Calculated properties

Task: estimate the r2SCAN+rVV10 result for GeNi3PtSi3 (Pm).
Answer: ΔEf -0.47 eV per atom